Calculated properties

Sc2ZrO [P63/mmc] by GGA-PBEsol → average DOS within approximately ±0.4 eV of the Fermi level 0.884 states/eV per atom
Pd₂NiPtSi₂ [No. 11], 4/4 SL by HSE (remark: doubtful: the k-mesh, or the interpolation on it, may be too coarse) → average DOS within approximately ±0.4 eV of the Fermi level 0.154 states/eV per atom